Simulation summary

ZnNa₂SiSe₄ in #121 by HSE06 -> theoretical least direct gap 2.98 eV
Mo₂Ta₇RbN₁₀ in #194 by r2SCAN+rVV10 -> density 12.63 g/cm³, energy above competing phases 58 meV/atom, cohesive energy 7.11 eV/atom, states at Fermi level 0.06 per eV per atom
SnGa₂CdN₄ in #82 by r2SCAN -> shear modulus 77 GPa, Young's modulus 199 GPa
Ta₄BSe₈ in #160 by r2SCAN (remark: the magnetic order is undecided) -> magnetic moment 0.1 μB/atom